Calculated properties

r²SCAN gives Si on the Ru site at the coincidence interface between RuAl(110) and O-terminated α-quartz SiO$_{2}$(0001) (ground-state solute site, one solute per 1.26 nm² of interface, lattice-matched at 10:6 surface cells with a 0° twist, SiO$_{2}$ strained by 1.1% and -1%) (remark: an idealized interface, with no sites tried inside the SiO2; the partner has distorted; may not be fully relaxed; the host has moments that may be an artifact; the interface was relaxed in a higher electronic state) a shortest Si-Ru distance from the solute of 2.37 Å, a shortest Si-Al distance from the solute of 2.93 Å, a Bader charge of the Si solute of 0.75 e and a Voronoi volume of the Si solute of 13.7 Å³.